Computed values

Compound & Space group & Case & Method & Remark & Result \\
\hline
a-InGaZnO$_4$ model prepared by cooling at 3 K/ps & - & In atom (with a share of the trapped electrons; neighbours O at 2.13, 2.15, 2.18 and 2.53 Å; nearest metal In at 2.82 Å; 3.31 Å from the defect) at interstitial H (charge -1; as a hydroxyl; nearest metals In at 2.3 Å, Ga at 2.5 Å, In at 2.5 Å, Ga at 2.8 Å and Zn at 3.0 Å) & r2SCAN meta-GGA & such values missed their lab check, which had only other elements; a learned potential made the glass; metals trap two of the electrons, and in HSE06 such forms are almost never as stable as charge +1 & quadrupole coupling C_Q of ¹¹⁵In 377 MHz; field-gradient asymmetry η 0.38 \\
wurtzite AlN doped with 16.7% Lu on the cation sites & - & (0001) epitaxial film, +1% biaxial strain, alloy modeled by one Al$_{40}$Lu$_8$N$_{48}$ SQS & DFT (PBEsol) & the same calculation in r2SCAN+rVV10 missed its lab check & optical permittivity perpendicular to c 5.06; optical permittivity along c 5.28 \\
bare rutile TiO2(110) & - & etch step *TiBr + HBr(g) → *TiBr-Br + H (on 1 O) (HBr splitting its H-Br bond; once the site has reacted with 1 HBr), 1.15 nm² cell & rev-vdW-DF2//r2SCAN+rVV10 & not checked against measurements; a barrierless path may exist; a higher saddle may lie on the way; a lower path may exist; other bonds change too; sensitive to the slab's thickness; the product isn't quite the equation's; the saddle covers only a later part of the step; the saddle covers only part of the step & reverse barrier 0.28 eV \\
4H-SiC & P63mc & interstitial Ge, in the lowest form on its migration path & DFT (PBEsol) & a rival form or path lies close; not checked against measurements & relaxation volume (charge +2, Fermi level at the valence band top) 14.7 Å³; relaxation volume (charge +2, Fermi level at the conduction band bottom) 15.1 Å³ \\
slab of Si$_{0.5}$Ge$_{0.5}$(100)-(2×1) with each dimer atom's dangling bond saturated by one H and a further 0.8 O atoms adsorbed per nm² & - & lateral cell area of 1.23 nm² & r2SCAN+rVV10 & a rebuilt layer, which a real surface needn't reach; one random arrangement of the alloy & mean Bader charge before the modification (surface Si bonded to 1 O of the added atoms) 0.51 e; mean Bader charge after the modification (surface Si bonded to 1 O of the added atoms) 1.42 e; mean length of the intact back bonds to Ge, Si before the modification (surface Si bonded to 1 O of the added atoms) 2.401 Å; mean length of the intact back bonds to Ge, Si after the modification (surface Si bonded to 1 O of the added atoms) 2.389 Å \\
the gas-phase dissociative ionization e⁻ + HfCl4(py) → HfCl4 + pyridine⁺ + 2 e⁻ & - & py: pyridine & r2SCAN-D4//ωB97X-D3(BJ) & not checked against measurements & thermochemical threshold energy at 0 K 9.79 eV \\
Σ3 (112)[1-10] symmetric tilt grain boundary in rock-salt ZrN & - & - & RPBE & not checked against measurements & grain boundary energy 2.046 J/m² \\
a-SiO$_2$ slab with 4.1 surface OH per nm² & - & tricarbonyl(trimethylenemethane)ruthenium adsorbed on a full inhibitor layer of methanesulfonic acid (bound by MeSO3H + OH* → CH3SO3* + H2O; 3.4 per nm²), less one molecule per cell,, lateral cell area: 1.45 nm² & transition-state theory on HSE06-D3(BJ)//r2SCAN+rVV10 & not checked against measurements; one patch of a glass that a learned potential made; the slab has a lower form; with estimated vibrations & Arrhenius activation energy of molecular desorption (250 °C) 0.77 eV; log10 of the rate constant of molecular desorption in s⁻¹ (150 °C) 8.3; log10 of the rate constant of molecular desorption in s⁻¹ (250 °C) 10.1; log10 of the rate constant of molecular desorption in s⁻¹ (350 °C) 11.3 \\
monoclinic ZrO2 & P21/c & interstitial C, charge +1, spin 1/2, about C1 symmetry, nucleus: Zr with 7 O at 2.04 to 2.26 Å, 3.02 Å from the atom with the most spin & HSE06 hybrid DFT & this charge is never the stable one & quadrupole coupling eQVzz/h of ⁹¹Zr -15.9 MHz; field-gradient asymmetry η 0.62; net spin on the atom (in its Voronoi cell) 0.017 electrons; net s spin on the atom (in its PAW sphere) 0.005 electrons; net p spin on the atom (in its PAW sphere) 0.001 electrons; net d spin on the atom (in its PAW sphere) 0.012 electrons \\
gas-phase reaction Sc(iBu)3 → Sc(iBu)2 + iBu & - & - & PBE0-D3(BJ) & not checked against measurements & bond dissociation enthalpy at 298 K 283.9 kJ/mol; reaction entropy at 298 K and 1 bar 201 J/(mol K) \\
SiClF$_3$(a) → SiF$_3$(a) + Cl(a) step on the C49-TiSi$_2$(021) slab terminated by Si (bulk cell with a < c < b) & - & - & RPBE//rev-vdW-DF2 & the saddle is mainly another motion than the bond's breaking & energy of the transition state relative to the gas-phase reactant 0.87 eV \\
bare Mo(110) & - & reaction MoO2Cl2 → MoO2Cl* + Cl* at a full inhibitor layer of 1,2,4-triazole (bound by triazole → C2H3N3*; 2.6 per nm²), 1.54 nm² cell, gas at 10 Pa & transition-state theory on optB88-vdW//r2SCAN+rVV10 & not checked against measurements; with estimated vibrations & Arrhenius activation energy of the reaction from the adsorbed state (400 °C) 1.40 eV; log10 of the rate constant of the reaction from the adsorbed state in s⁻¹ (400 °C) 2.8; log10 of the reverse rate constant in s⁻¹ (400 °C) 2.1; log10 of the forward rate per site in s⁻¹, ignoring the reverse reaction (400 °C) 2.8 \\
rutile TiO$_2$ supercell (8 formula units) containing 2 interstitial Li plus 2 In substituting for Ti & - & most stable arrangement identified, C2 cell fully relaxed at 0 GPa & r2SCAN+rVV10 & not checked against measurements & mean bond length of Ti 1.936 Å; shortest bond of Ti 1.773 Å; effective coordination number of Ti 5.4; largest displacement of Ti from its ideal site 0.40 Å; mean bond length of In 2.159 Å; shortest bond of In 2.114 Å \\
an adatom of Ti on free-standing monolayer phosphorene & - & - & HSE06 hybrid DFT & depends on the cell's size; the carrier is lower when delocalised; the same atoms are lower as another defect; such values missed their lab check & transition level above valence band (0/-1) 2.04 eV; transition level below conduction band (0/-1) -0.44 eV; transition level relative to the vacuum level (0/-1) -3.42 eV \\
the aqueous reaction HF + SiH(OH)(NH2)(SiH3) → SiF(OH)(NH2)(SiH3) + H2 & - & undissociated molecules at 1 mol/L in pure water, no explicit solvent & PBE0-D3(BJ)/SMD//B3LYP-D4 & checked against only a few measurements; the continuum hydrates HF too weakly & Gibbs energy of reaction at 25 °C -115.9 kJ/mol \\
amorphous indium gallium zinc oxide with an atomic ratio of In:Ga:Zn = 4:2:3 & - & O atom (bonded to 2 In and 1 Ga; 3.46 Å from the defect) at interstitial H (charge -1; as a hydroxyl; nearest metals Zn at 2.4 Å, Zn at 2.6 Å, Ga at 2.7 Å, In at 2.8 Å and In at 2.8 Å) & HSE06 on r2SCAN geometries & such values missed their lab check; a learned potential made the glass; metals trap two of the electrons, and in HSE06 such forms are almost never as stable as charge +1 & quadrupole coupling C_Q of ¹⁷O 2.41 MHz \\
bulk InAs (F-43m) in which Be substitutes for 6.25% of the In (N_Be = 1.1×10²¹ cm⁻³) & - & periodically repeated neutral impurity, at the pure host's r2SCAN+rVV10 lattice constants, SOC not included & TASK on r2SCAN geometries & not checked against measurements & shift of the valence band edge on doping (aligned at the host's cores) 0.062 eV; spectral weight kept by the valence band edge 96 %; share of the valence band edge on Be 0.6 %; shift of the conduction band edge on doping (aligned at the host's cores) 0.127 eV; spectral weight kept by the conduction band edge 99 %; share of the conduction band edge on Be 2.2 % \\
isolated Be⁰–I⁰ atom pair & - & spin-polarized (unrestricted), lowest state found & scalar-relativistic r2SCAN & - & expectation value of S² (1 Å apart) 0.75; expectation value of S² (1.1 Å apart) 0.75; expectation value of S² (1.2 Å apart) 0.75; expectation value of S² (1.3 Å apart) 0.75; expectation value of S² (1.4 Å apart) 0.75; expectation value of S² (1.5 Å apart) 0.75 \\
the reaction CHCH(O)CHCHC* → CCHCHCHO* + CH* on W(110) & - & - & rev-vdW-DF2 & this method missed its lab check & activation barrier from the adsorbed reactant 0.36 eV \\
isolated As⁰–Pt⁰ atom pair & - & lowest-lying state found, measured from the free-atom dissociation limit & scalar-relativistic MP2 & not checked against measurements; lacks spin-orbit coupling, which matters here & interaction energy (1.8 Å apart) -1.058 eV; interaction energy (2 Å apart) -3.532 eV \\
gaseous InCl2(NSi2H6) & - & name: dichloro(disilylamido)indium & ωB97M-V//ωB97X-D3(BJ) & - & change in the anion's energy on relaxing from the neutral's geometry -1.48 eV \\
gaseous MoCl(NCMe)2 & - & name: bis(acetonitrile)chloromolybdenum & ωB97M-V//ωB97X-D3(BJ) & not checked against measurements & vertical ionization energy 6.02 eV; adiabatic ionization energy 5.02 eV \\
polar orthorhombic (Pca21) ZrO2 with V on 12.5% of the cation sites and N on 6.25% of the anion sites & - & stress-free, one quasi-random Zr28V4O60N4 cell & DFT-LDA & not checked against measurements; a more distorted form of the stress-free polar phase is lower & mean optical permittivity 5.94 \\
B-Nb2O5 & C2/c & interstitial Cu & HSE06 hybrid DFT & a lower state may be missing; a less sure level; less sure for a partly filled d or f shell; a charge may not be stable; an unsure finite-size correction; the carriers may be the host's own; the host's gap is unsure; this method missed its lab check & transition level above valence band (+5/+4) 0.15 eV; transition level below conduction band (+5/+4) 4.02 eV \\